compound; case; theory; Bader charge of Re [e]; Hirshfeld moment of Re [μB]; net spin moment [μB]; shortest Re-Mo distance [Å]; shortest Re-Se distance [Å]
one Re atom on suspended single-layer 1H-MoSe2 with one O substituting for Se on the upper side; as-landed position, atom supplied from below; r2SCAN+rVV10; 0.49; 0.40; 1; 2.21; 2.35